{"compound": "Zn2SeTe", "space_group": "P3m1", "method": "SG4", "remark": "doubtful", "direction-averaged optical dielectric constant": 8.373, "n∞ (orientational average)": 2.894}
{"compound": "Zn4Se3Te", "space_group": "Cm", "method": "r2SCAN", "direction-averaged optical dielectric constant": 6.707, "n∞ (orientational average)": 2.590}
{"compound": "Ba2SrCl6", "space_group": "#189", "system": "+1.5% shear, axes [1-100] and [0001]", "method": "EV93", "direction-averaged optical dielectric constant": 3.061, "n∞ (orientational average)": 1.750}
{"compound": "calcium trisulfide", "space_group": "#41", "system": "-0.75% biaxial strain parallel to (001)", "method": "PBEsol", "remark": "doubtful", "direction-averaged optical dielectric constant": 6.971, "n∞ (orientational average)": 2.640}
{"compound": "indium sulfide", "space_group": "#12", "system": "+2% biaxial strain parallel to (001)", "method": "r2SCAN+D3(BJ)", "direction-averaged optical dielectric constant": 7.029, "n∞ (orientational average)": 2.651, "lab value": "In2S3 (γ, P-3m1): refractive index 3.06 (300 K, As-doped); unstrained In2S3 (I41/amd): electronic permittivity 6.5"}
{"compound": "Zn2Si2P3Sb", "space_group": "#5", "system": "in the Cd2Si2P3Sb lattice", "method": "PBEsol", "remark": "doubtful", "direction-averaged optical dielectric constant": 13.41, "n∞ (orientational average)": 3.662}
{"compound": "zinc metavanadate", "space_group": "#38", "method": "PBEsol+U", "direction-averaged optical dielectric constant": 3.793, "n∞ (orientational average)": 1.948}
{"compound": "Ba4Si2Se3S5", "space_group": "#1", "method": "PBEsol", "direction-averaged optical dielectric constant": 5.508, "n∞ (orientational average)": 2.347}
{"compound": "La6Cu2SiGeSe14", "space_group": "#143", "method": "PBEsol", "direction-averaged optical dielectric constant": 9.207, "n∞ (orientational average)": 3.034}
{"compound": "Rb2CuAgZn2Se4", "space_group": "#12", "method": "PBEsol", "direction-averaged optical dielectric constant": 5.826, "n∞ (orientational average)": 2.414}
{"compound": "CuAl3P2Se2", "space_group": "#115", "system": "(001)-plane biaxial strain: +2%, cell clamped out of plane", "method": "PBEsol", "remark": "doubtful", "direction-averaged optical dielectric constant": 8.422, "n∞ (orientational average)": 2.902}
{"compound": "Sr2TaNO3", "space_group": "#63", "system": "(010)-plane biaxial strain: -3.6%, cell clamped out of plane", "method": "r2SCAN", "remark": "doubtful", "direction-averaged optical dielectric constant": 5.176, "n∞ (orientational average)": 2.275}